Computed values

monoclinic ordered Hf0.5ZrTi0.5CN in No. 12 / RPA@r²SCAN / E_mix (ref. HfTi3C2N2 and HfZr3C2N2, both R-3m): 26.95 meV/atom